formula; symmetry; method; theoretical minimum direct band gap [eV]
SrAg₂GeS₄; I222; DFT-HSE06; 1.61